formula  method  remark  result
Cu Σ13(510) grain boundary (structure 2) with a vacancy at the tight site  r²SCAN (VASP, on a learned potential's structure, cutoff ev: 450, mesh ang: 32)  -  average segregation energy per defect -1.41 eV; EGB 0.954 J m-2
B hopping along Se(for O)-Si⁴⁺-O at a Si(111)/SiO2 interface, model D (around 27: Si-O-Si 148° and 131°)  HSE06 (VASP, on relaxed structures)  -  formation energy E_f relative to the atom in bulk crystalline Si 0.86 eV
Ga for Si in plane 2 (site 1, with 1 Ge and 3 Si as neighbours) at a contact of amorphous Ti0.33(Si,Ge)0.67 on Si0.5Ge0.5, sample 4  r²SCAN  -  ΔV (doped − undoped) 1.94 Å³; residual energy after dopant removal 0.0013 eV; absolute residual volume change after dopant removal 0.052 Å³
Se for Si in plane 1 (site 1, with 4 Si as neighbours) at a contact of amorphous Pt0.50Si0.50 on Si, sample 1  r²SCAN (our DFT code, on VASP's structure, k points: 4)  -  segregation energy relative to the bulk -1.53 eV; change in electron Schottky barrier height -0.492 eV
O on Nb(110) exposed to 300 L O2 at 250 K  kinetic Monte Carlo on the mean of r²SCAN and BEEF-vdW  a bulk oxide is more stable  O_ads coverage 1 ML
As for Si in plane 2 (site 1, with 4 Si as neighbours) at a contact of amorphous Ti0.50Si0.50 on Si, sample 14  HSE06 + spin-orbit coupling  -  segregation energy relative to the bulk -0.72 eV; change in electron Schottky barrier height -0.100 eV
(10-13) grain boundary in ruthenium with carbon occupying interstitial position 1  r²SCAN (our DFT code, on a learned potential's structure, mesh ang: 28, transmission mesh ang: 180)  -  specific resistance γR 0.381 fΩ m²
a (10-11) grain boundary in Ru with S for its roomy atom  LDA (CP2K, on a learned potential's structure)  -  specific resistance γR 0.648 fΩ m²
(10-11) ruthenium grain boundary  r²SCAN (our DFT code, on a learned potential's structure, lead ang: 28, mesh ang: 28, transmission mesh ang: 180)  -  specific resistance γR 0.269 fΩ m²
Se substituting for Si on the film side of the interface between Si and amorphous Ti0.50Si0.50 (sample 8, site 13, coordinated by 6 Ti and 1 Si)  r²SCAN (VASP, unrelaxed, cutoff ev: 450, datasets: semicore, k points: 2)  -  segregation energy relative to the bulk -2.44 eV; change in electron Schottky barrier height -0.027 eV
interstitial B in the amorphous film of an a-Ti0.33(Si,Ge)0.67/Si0.5Ge0.5 contact (site 2, coordinated by 1 Ti, sample 4)  HSE06 + spin-orbit coupling  -  segregation energy relative to the bulk -0.27 eV; change in electron Schottky barrier height 0.04 eV
Sb for Ge in the film (site 3, with 1 Ti and 3 Si as neighbours) at a contact of amorphous Ti0.50(Si,Ge)0.50 on Si0.5Ge0.5, sample 7  HSE06 + spin-orbit coupling  -  segregation energy relative to the bulk -1.07 eV; change in electron Schottky barrier height -0.069 eV
monolayer Rh/Ir(111) surface with oxygen adsorbed from 10 L of O2 at 450 K  BEEF-vdW (VASP)  -  differential adsorption energy of atomic oxygen at the coverage reached -1.34 eV; average adsorption energy per O atom -1.59 eV
Se hopping along Si⁰-Si²⁺-O at a Si(001)/SiO2 interface, model B (entry 55: Si-Si 2.36 Å, Si-O-Si 153°) at -1.5% strain  HSE06 (VASP, on a learned potential's structure, mesh: 2)  -  activation energy for migration 2.36 eV
Σ9(221) molybdenum grain boundary containing an interstitial carbon impurity at position 1  r²SCAN  -  average segregation energy per defect -1.98 eV; EGB 1.21 J m-2; grain boundary excess volume 0.343 Å; specific resistance γR 1.011 fΩ m²
B-for-Si substitution in layer 1 of wide a-Ti0.50Si0.50/Si interface sample 4 (site 5, NN: 3 Ti + 2 Si)  HSE06 + spin-orbit coupling  -  segregation energy relative to the bulk 0.25 eV; change in electron Schottky barrier height 0.045 eV
B diffusion (q = +1) via O-Si⁴⁺-O around site 34 in thick, rough SiO2/Si(001) interface model C (Si-O-Si bond angles of 150° and 149°)  HSE06 (CP2K, on relaxed structures, arrangements: 3, auxiliary basis: admm-tz2p)  -  hop reaction energy (EFS − EIS) -1.59 eV
oxygen on Ir(111), after 30 L of O2 at 200 K  PET-MAD (a learned potential)  -  differential adsorption energy of atomic oxygen at the coverage reached -0.84 eV; average adsorption energy per O atom -2.33 eV
S hopping along Ge(for Si⁰)-Si²⁺-O at a Si(111)/SiO2 interface, model C (entry 45: Si-Si 2.42 Å, Si-O-Si 139°)  HSE06 (VASP, on relaxed structures, cutoff ev: 600, fock grid: Normal, force limit: 0.02, spin orbit: False)  -  activation energy for migration 3.68 eV
Se migration along Si⁴⁺-O-Al (Al substituting for Si⁴⁺) in amorphous SiO2 (model A, bridge 1, Si-O-Si angle 119°) under -2.1% strain in the -1 charge state  HSE  -  hop reaction energy (EFS − EIS) -0.430 eV
a Σ5(210) grain boundary in Ir with S for its roomy atom  r²SCAN (VASP, on a learned potential's structure, cutoff ev: 450, mesh ang: 32)  -  average segregation energy per defect -2.36 eV
Σ3(111) grain boundary in W with substitutional P at the tight site (2-fold supercell)  r²SCAN (VASP, on a learned potential's structure, cutoff ev: 450, mesh ang: 32, semicore: True)  -  average segregation energy per defect -2.21 eV
O2 on strained Rh(111) (ε = -2%) with 1/2 ML O*  HSE06 (our DFT code)  -  O2 dissociation barrier height 1.2 eV; dissociative adsorption energy of O2 -1.09 eV; initial work function before O2 adsorbs 6.64 eV
phosphorus impurity in a cavity of the amorphous Ti0.62(Si,Ge)0.38 overlayer at its contact with the Si0.5Ge0.5 substrate (site 1, neighbouring 4 Ti, 2 Ge and 1 Si, sample 4)  r²SCAN (VASP, relaxed)  -  segregation energy relative to the bulk -1.07 eV; change in electron Schottky barrier height 0.032 eV; ΔV (doped − undoped) 6.78 Å³